We ran vdW-DF2 on orthorhombic RbUCuS₃ (space group #63) and found that its density of states within about 0.4 eV of the Fermi level is 0.556 states/eV per atom, its spin polarisation near the Fermi level is 98.71 % and its largest spin moment on one atom is 2.012 μB.

When a neutral As monovacancy in orthorhombic La₂AsSe (space group #59) (supercell of 32 atoms) is calculated with HSE06, the density of states within about 0.4 eV of the Fermi level is 0.367 states/eV per atom.

When Sc4Rh2CoZn (space group R-3m) is calculated with optB88-vdW, the density of states within about 0.4 eV of the Fermi level is 0.564 states/eV per atom.

When substitutional Ag on the Mg site (14-fold site) in tetragonal BaMg₆Sn₂ (space group #123) (substitution level 1/24) is calculated with HSE06, the density of states within about 0.4 eV of the Fermi level is 0.283 states/eV per atom.

We ran r2SCAN+SOC on a neutral Ti monovacancy (6-fold site) in monoclinic Ti₁₀VSb₅ (space group #5) (supercell of 32 atoms) and found that its density of states within about 0.4 eV of the Fermi level is 0.909 states/eV per atom.

We ran r2SCAN+SOC on substitutional Ge on the Al site in monoclinic Sr₃Al₂Si₂ (space group #12) (substitution level 1/10) and found that its density of states within about 0.4 eV of the Fermi level is 0.304 states/eV per atom.

We ran HSE06 on substitutional Si on the C site (site 2 of 2) in monoclinic Hf₅Ga₂C₃ (space group #12) (substitution level 1/9) and found that its density of states within about 0.4 eV of the Fermi level is 0.232 states/eV per atom.

We ran r²SCAN on a neutral Pt-on-Se antisite (site 3 of 4) in monoclinic TiSnPt₂Se₈ (space group #12) (supercell of 24 atoms) and found that its density of states within about 0.4 eV of the Fermi level is 0.291 states/eV per atom.

When substitutional Mn on the Y site (17-fold site) in tetragonal YSi₃ (space group #139) (substitution level 1/8) is calculated with r²SCAN, the density of states within about 0.4 eV of the Fermi level is 0.346 states/eV per atom, the spin polarisation near the Fermi level is -2.48 %, the net spin moment of the cell is 4.035 μB and the largest spin moment on one atom is 4.071 μB.

We ran PBEsol on substitutional Pd on the Nb site in delta′-NbN (space group #194) (substitution level 1/18) and found that its density of states within about 0.4 eV of the Fermi level is 0.247 states/eV per atom.

When monoclinic BaSrSnGe (space group #5) is calculated with r2SCAN+rVV10+SOC, the density of states within about 0.4 eV of the Fermi level is 0.367 states/eV per atom.

We ran optPBE-vdW on a neutral Nb-on-Au antisite in tetragonal Nb₂VAu₂ (space group #139) (supercell of 25 atoms) and found that its density of states within about 0.4 eV of the Fermi level is 0.836 states/eV per atom.